## Rb2Cu2SSe (space group Amm2, #38)
PET-MAD-S 1.6 (machine-learned potential) results
heat of formation: -0.9 eV atom⁻¹